Computed values

cubic Ba2MgH6 in Fm-3m, no. 225 was studied in PBEsol+D3(BJ), where its ε(0) equals 13.2.
Within r2SCAN+D3(BJ)-ATM, tetragonal K5RbOTe2 in I4mm, no. 107 is found to have an ε(0) of 8.4.
Within r²SCAN, monoclinic Na5BiF8 in C2/m, no. 12 is found to have an ε(0) of 6.3.
Within r²SCAN, tetragonal Fr2KH3 in I4/mmm, no. 139 is found to have an ε(0) of 17.1.
Sc4La3BiO12 in P1 (+2% biaxial strain in the (001) plane) was studied in PBEsol, where its ε(0) equals 36.8.
orthorhombic ordered Ga0.5Al0.5Sb in Pmm2, no. 25 was studied in r2SCAN+D3(BJ)-ATM (remark: doubtful), where its ε(0) equals 13.5.
Ga2AlBP4 in Amm2 was studied in r2SCAN+D4 (remark: doubtful), where its ε(0) equals 10.8.
Within PBEsol, rhombohedral Sc3GaO6 in R-3, no. 148 is found to have an ε(0) of 14.6.